Calculated properties

We ran optB88-vdW on LuRuZn2 in I4/mmm and found that its DOS within ~0.2 eV of E_F is 0.386 states/eV per atom and its avg. Fermi velocity v_F is 5.999 10⁵ m/s.